Calculated properties

Compound; Space group; Theory; Remark; Result
BeGeAsP; I212121, orthorhombic; DFT (r2SCAN); signs depend on the cell's orientation; "piezoelectric coefficient e14 0.14 C/m2; piezoelectric coefficient e25 0.15 C/m2; piezoelectric coefficient e36 0.14 C/m2"
RbV5S8; Cm, monoclinic; r2SCAN+U and HSE06; signs depend on the cell's orientation; "piezoelectric coefficient e11 0.89 C/m2; piezoelectric coefficient e12 0.86 C/m2; piezoelectric coefficient e13 0.45 C/m2; piezoelectric coefficient e14 0.11 C/m2; piezoelectric coefficient e15 0.17 C/m2; piezoelectric coefficient e16 -0.07 C/m2"